{"formula": "BN(CH₃)₂* dissociation to N(CH₃)₂* + B* at the (111) surface of molybdenum", "xc": "harmonic transition-state theory on optB88-vdW//rev-vdW-DF2", "remark": "the same calculation in rev-vdW-DF2 missed its lab check on barriers; a lower minimum than the products' lies just after the saddle", "log10 of the backward rate constant in s⁻¹ (300 °C, per site at unit coverages)": 4.9}